We ran a dielectric-dependent hybrid with spin–orbit coupling on β-Al₁.₂₅Ga₀.₇₅O₃/β-Ga₂O₃, coherently strained to (010)-oriented β-AlIn₀.₂₅Ga₀.₇₅O₃ (remark: this method failed a lab check: barrier for holes) and found that its valence band discontinuity ΔE_v (positive if higher in the first layer) is -0.0760 eV.

We ran a dielectric-dependent hybrid with spin–orbit coupling on β-Al₀.₇₅In₀.₅Ga₀.₇₅O₃/β-Al₁.₂₅In₀.₂₅Ga₀.₅O₃, coherently strained to (010)-oriented β-Al₁.₂₅In₀.₂₅Ga₀.₅O₃ (remark: this method failed a lab check: barrier for holes) and found that its valence band discontinuity ΔE_v (positive if higher in the first layer) is 0.232 eV.

When K0.5Ag0.5NbO3/BiLuO3 on PrScO3(001) is calculated with a dielectric-dependent hybrid with spin–orbit coupling, the valence band discontinuity ΔE_v (positive if higher in the first layer) is -0.801 eV, the calculated E_g(first layer) is 2.70 eV and the calculated E_g(second layer) is 3.55 eV.

Measurements on the interface of Ge with ZnSe find a valence band offset of 1.4 eV (Ge's edge is the higher, amorphous and crystalline Ge on cleaved ZnSe, photoemission). We ran HSE06 with spin–orbit coupling on Ge/ZnSe on GaAs(110) and found that its valence band discontinuity ΔE_v (positive if higher in the first layer) is 1.55 eV, its calculated E_g(first layer) is 0.711 eV and its calculated E_g(second layer) is 2.32 eV.

When PbZr₀.₇₅Sn₀.₂₅O₃/Ba₀.₅Sr₀.₅HfO₃, coherently strained to (001)-oriented SrHf₀.₇₅Ti₀.₂₅O₃ is calculated with a dielectric-dependent hybrid with spin–orbit coupling, the valence band discontinuity ΔE_v (positive if higher in the first layer) is 1.15 eV, the calculated E_g(first layer) is 3.04 eV and the calculated E_g(second layer) is 6.00 eV.

We ran HSE06 with spin–orbit coupling on In₀.₈₁₂₅Ga₀.₁₈₇₅As/Hg₀.₀₆₂₅Zn₀.₁₂₅Mg₀.₈₁₂₅Se, coherently strained to (110)-oriented In₀.₈₁₂₅Ga₀.₁₈₇₅As and found that its valence band discontinuity ΔE_v (positive if higher in the first layer) is 1.45 eV, its calculated E_g(first layer) is 0.394 eV and its calculated E_g(second layer) is 2.79 eV.

We ran a dielectric-dependent hybrid with spin–orbit coupling on La₀.₅Bi₀.₅ScO₃/barium titanate, coherently strained to (001)-oriented CaSnO₃ and found that its valence band discontinuity ΔE_v (positive if higher in the first layer) is 0.814 eV, its calculated E_g(first layer) is 3.78 eV and its calculated E_g(second layer) is 3.20 eV.

When gallium nitride/In₀.₁₈₇₅Al₀.₀₆₂₅Ga₀.₇₅N, coherently strained to (101̄0)-oriented GaN is calculated with HSE06 with spin–orbit coupling (remark: this method failed a lab check: barrier for holes), the valence band discontinuity ΔE_v (positive if higher in the first layer) is -0.126 eV.

We ran a dielectric-dependent hybrid with spin–orbit coupling on potassium niobate/sodium tantalate, coherently strained to (001)-oriented SrTiO₃ and found that its valence band discontinuity ΔE_v (positive if higher in the first layer) is 0.339 eV, its calculated E_g(first layer) is 2.98 eV and its calculated E_g(second layer) is 4.45 eV.

When Ca₀.₅Pb₀.₅Zr₀.₇₅Sn₀.₂₅O₃/Ba₀.₅Sr₀.₅HfO₃, coherently strained to (001)-oriented SrHf₀.₇₅Ti₀.₂₅O₃ is calculated with a dielectric-dependent hybrid with spin–orbit coupling, the valence band discontinuity ΔE_v (positive if higher in the first layer) is 1.39 eV, the calculated E_g(first layer) is 4.42 eV and the calculated E_g(second layer) is 6.00 eV.

When β-AlGaO₃/β-Al₁.₂₅Ga₀.₇₅O₃, coherently strained to (010)-oriented β-Ga₂O₃ is calculated with a dielectric-dependent hybrid with spin–orbit coupling (remark: this method failed a lab check: barrier for holes), the valence band discontinuity ΔE_v (positive if higher in the first layer) is 0.0647 eV.

We ran a dielectric-dependent hybrid with spin–orbit coupling on β-AlGaO₃/β-In₀.₂₅Ga₁.₇₅O₃, coherently strained to (001)-oriented β-Ga₂O₃ (remark: this method failed a lab check: barrier for holes) and found that its valence band discontinuity ΔE_v (positive if higher in the first layer) is -0.116 eV.

We ran a dielectric-dependent hybrid with spin–orbit coupling on β-In₀.₂₅Ga₁.₇₅O₃/β-Al₀.₅In₀.₅GaO₃, coherently strained to (010)-oriented β-Al₁.₅In₀.₅O₃ (remark: this method failed a lab check: barrier for holes) and found that its valence band discontinuity ΔE_v (positive if higher in the first layer) is -0.246 eV.

When barium stannate/Ba₀.₅Pb₀.₅SnO₃, coherently strained to (001)-oriented YInO₃ is calculated with a dielectric-dependent hybrid with spin–orbit coupling, the valence band discontinuity ΔE_v (positive if higher in the first layer) is -0.708 eV, the calculated E_g(first layer) is 3.65 eV and the calculated E_g(second layer) is 3.14 eV.

We ran a dielectric-dependent hybrid with spin–orbit coupling on lead titanate/K₀.₅Ag₀.₅Ta₀.₇₅Sb₀.₂₅O₃, coherently strained to (001)-oriented K₀.₅Ag₀.₅Ta₀.₇₅Sb₀.₂₅O₃ and found that its valence band discontinuity ΔE_v (positive if higher in the first layer) is 1.10 eV, its calculated E_g(first layer) is 2.44 eV and its calculated E_g(second layer) is 3.87 eV.

We ran HSE06 with spin–orbit coupling on Al₀.₈₁₂₅Ga₀.₁₈₇₅N/In₀.₀₆₂₅Al₀.₉₃₇₅N, coherently strained to (101̄0)-oriented AlN (remark: this method failed a lab check: barrier for holes) and found that its valence band discontinuity ΔE_v (positive if higher in the first layer) is 0.0172 eV.

When β-Al1.5In0.25Ga0.25O3/β-Al1.5Ga0.5O3 on β-AlGaO3(−201) is calculated with a dielectric-dependent hybrid with spin–orbit coupling (remark: this method failed a lab check: barrier for holes), the valence band discontinuity ΔE_v (positive if higher in the first layer) is 0.289 eV.

We ran HSE06 with spin–orbit coupling on Al₀.₁₂₅Ga₀.₈₇₅N/Al₀.₃₇₅Ga₀.₆₂₅N, coherently strained to (0001)-oriented AlN (remark: this method failed a lab check: barrier for holes) and found that its valence band discontinuity ΔE_v (positive if higher in the first layer) is 0.237 eV.

When barium titanate/potassium tantalate, coherently strained to (001)-oriented LaScO₃ is calculated with a dielectric-dependent hybrid with spin–orbit coupling, the valence band discontinuity ΔE_v (positive if higher in the first layer) is 0.289 eV, the calculated E_g(first layer) is 3.10 eV and the calculated E_g(second layer) is 3.65 eV.

We ran HSE06 with spin–orbit coupling on In₀.₈₇₅Al₀.₁₂₅P/MgS₀.₈₁₂₅Te₀.₁₈₇₅, coherently strained to (110)-oriented InP and found that its valence band discontinuity ΔE_v (positive if higher in the first layer) is 0.814 eV, its calculated E_g(first layer) is 1.54 eV and its calculated E_g(second layer) is 3.04 eV.

We ran HSE06 with spin–orbit coupling on In₀.₃₇₅Ga₀.₆₂₅P/ZnSe₀.₈₁₂₅Te₀.₁₈₇₅, coherently strained to (110)-oriented GaAs and found that its valence band discontinuity ΔE_v (positive if higher in the first layer) is 0.116 eV, its calculated E_g(first layer) is 1.93 eV and its calculated E_g(second layer) is 2.02 eV.

When β-Al0.25Ga1.75O3/β-Al0.5In0.25Ga1.25O3 on β-Ga2O3(001) is calculated with a dielectric-dependent hybrid with spin–orbit coupling (remark: this method failed a lab check: barrier for holes), the valence band discontinuity ΔE_v (positive if higher in the first layer) is -0.0757 eV.

We ran a dielectric-dependent hybrid with spin–orbit coupling on strontium zirconate/K₀.₅Na₀.₅SbO₃, coherently strained to (001)-oriented KTaO₃ and found that its valence band discontinuity ΔE_v (positive if higher in the first layer) is 0.0553 eV, its calculated E_g(first layer) is 5.90 eV and its calculated E_g(second layer) is 1.95 eV.

When strontium zirconate/PbZr₀.₂₅Ti₀.₇₅O₃, coherently strained to (001)-oriented BiScO₃ is calculated with a dielectric-dependent hybrid with spin–orbit coupling, the valence band discontinuity ΔE_v (positive if higher in the first layer) is -1.41 eV, the calculated E_g(first layer) is 5.88 eV and the calculated E_g(second layer) is 2.49 eV.